Simulation summary

NbSiC2 [P3m1], same cell size and shape as TiSiC2; r²SCAN; density of states within about 0.2 eV of the Fermi energy: 0.273 states/eV per atom
Zr2YNaO6 [Cm], same cell size and shape as NaLaZr2O6; PBE0; calculated lowest direct band-gap energy E_dir: 6.069 eV
Nb6As5P [C2], (001)-plane biaxial strain: +3%; HSEsol; calculated bandgap energy: 0.00 eV
Zn2Sr [Fd-3m]; PBEsol; minimum optical phonon frequency ω_min at the Γ point (imaginary modes negative): 76.64 cm⁻¹
Ta3Nb3C2N4 [Pm], -1.5% biaxial strain in the (010) plane; PBE; density of states within about 0.4 eV of the Fermi energy: 0.235 states/eV per atom; strain energy E_s: 10.81 meV atom⁻¹; average in-plane stress (tensile positive): -9.820 GPa
NbVO4 [I-4m2], (100)-plane biaxial strain: +0.5%; LDA; V/N: 11.7 Å3/atom
W2MoN3 [Imm2], -1.2% biaxial strain in the (001) plane; r²SCAN; unit-cell edge length a: 2.826 Å; b-axis lattice constant: 17.07 Å; c lattice constant: 5.005 Å; D_calc: 13.91 g/cm3; avg. NN distance r_NN: 2.155 Å; shortest W–neighbor distance in the first coordination shell: 2.146 Å
Ge2Ga2Te5 [P-3m1], (0001) plane strained biaxially by +3%, remaining dimensions unchanged; r²SCAN+rVV10; calculated bandgap energy: 0.00 eV
B3N2Sb [P31m]; PBE0@PBE; calculated bandgap energy: 2.52 eV
tin(IV) sulfide [Fd-3m]; LDA (VWN); calculated bandgap energy: 0.88 eV; vs experimental value: SnS2 (CdI2 type, berndtite, P-3m1): band gap 2.2 eV
ordered PbSe0.5Te0.5 [R-3m]; PBE; D_calc: 7.905 g/cm3; avg. NN distance r_NN: 3.162 Å; unit-cell edge length a: 4.517 Å; c lattice constant: 22.15 Å; mean Pb-site bond distance (CN = 6): 3.196 Å
AgNb [Cmme]; PBEsol; V/N: 17.0 Å3/atom
Mn4GaAlC4 [C2/m], on the lattice of Mn4GaAlB4; PBE; density of states within about 0.2 eV of the Fermi energy: 0.610 states/eV per atom; degree of spin polarisation around E_F: -21.54 %; maximum local spin moment: 1.584 μ_B
beta-Sn3N4 [P63/m]; SevenNet-l3i5 (machine-learned potential) (remark: without LO-TO splitting); ω_max(Γ): 709 cm⁻¹
gallium monosulfide, nanosheet, uniaxial ΔL/L_0 = +0.75% along the in-plane direction orthogonal to a shortest lattice vector; PBEsol; E_vac − E_CBM: 3.80 eV
ordered Sn0.125Ge0.875 [Cm], (001)-plane biaxial strain: -1%; PBE; V/N: 25.4 Å3/atom
19H-carborundum [P3m1]; HSE06@PBE; calculated bandgap energy: 2.92 eV; vs experimental value: SiC (α, P63mc): band gap 2.99 eV (300 K)
InScAl2N4 [I-4m2]; r²SCAN; D_calc: 5.439 g/cm3; avg. NN distance r_NN: 2.031 Å; unit-cell edge length a: 4.403 Å; c lattice constant: 8.496 Å; mean Al-site bond distance (CN = 6): 2.129 Å
ordered ScGa0.5Al0.5 [Cmmm], (100)-plane biaxial strain: +0.8%; PET-OMAD-S (machine-learned potential); strain energy E_s: 1.009 meV atom⁻¹; average in-plane stress (tensile positive): 1.059 GPa
Al4As3 [R-3m]; PBE; formation energy: -0.15 eV/atom
Zr2TaC3 [I4/mmm]; PBEsol; V/N: 12.1 Å3/atom
NbZrCaBaO6 [F-43m]; PBEsol; density of states within about 0.2 eV of the Fermi energy: 0.205 states/eV per atom
Ir6Fe3GeSi2 [P-3m1]; AM05 (remark: doubtful: it includes the strain energy of another functional's geometry); formation energy: -0.20 eV/atom
IrRu5 [R32], uniaxial strain ∥ [11-20]: -1%; MACE-MPA-0 (machine-learned potential); strain energy E_s: 2.750 meV atom⁻¹; axial stress under uniaxial loading (tensile positive): -6.346 GPa